DFT results

DFT-r2SCAN predicts that K2TeCl4I2 (I4/mmm) has a volume of 34.5 Å³/atom.
HSE03 predicts that Ba4SbTe2I (P2) has a calculated band gap of 0.98 eV.